Calculated properties

one-shot HSE06 on r2SCAN+rVV10 orbitals and geometries predicts that a Pca2_1 HfO<sub>2</sub> (011) slab in vacuum (8 cation layers) (polar axis along c, 3 HCl adsorbed on each surface per 37 Å² cell) (remark: not checked against measurements; it may have no barrier to the lower form; sensitive to the arrangement of H; only metastable; the k-mesh can miss a band edge) has an ionization energy at the positive polar face of 7.57 eV, an IE of the P⁻ face of 8.15 eV, a χ (P⁺ surface) of 3.17 eV, an electron affinity (negative polarization face) of 3.75 eV and a computed E<sub>gap</sub> (counting any surface states) of 4.40 eV.

one-shot HSE06 on r2SCAN+rVV10 orbitals and geometries predicts that a vacuum-separated Hf<sub>0.5</sub>Zr<sub>0.5</sub>O<sub>2</sub> (-101) slab containing 8 cation layers and constructed from the monoclinic structure (space group P21/c) (alternating Hf/Zr planes, (2×1) surface cell, no adsorbates) (remark: not checked against measurements; the k-mesh can miss a band edge) has a VBM depth below the mean vacuum level of the two faces of 7.49 eV, an electron affinity E<sub>vac</sub> − E<sub>C</sub> (avg. of both sides) of 1.68 eV and a computed E<sub>gap</sub> (counting any surface states) of 5.81 eV.